1. amorphous HfO2 with 6.7 OH groups/nm², C atom (in C12H33HfN4; bonded to 3 H and N; one of 4 alike) of reacted Hf(NEtMe)4 (turned into C12H33HfN4 (with H from the slab, on O)), at a coverage of 0.42/nm²: PBEsol ΔSCF on r²SCAN+rVV10 geometries (remark: its lab check passed, but had no case like this; one small patch, and a learned potential made the glass; other products may be lower) BE(C 1s) relative to E_vac of the surface prior to adsorption (single-line experimental calibration) 289.56 eV
2. Si, Sb_Si-Au_Si pair, charge 0, spin 1, about C3v symmetry, nucleus: Si with 3 Si at 2.31 to 2.35 Å and 1 Au at 2.39 Å, 2.39 Å from the atom with the most spin, mean of 3 alike: PBEsol on HSE06 geometries (remark: the ground state is unsure; the isotropic part lacks core polarization) A_iso(²⁹Si) -35.5 MHz, anisotropic ²⁹Si hyperfine constant b (A∥ = a + 2b) -11.9 MHz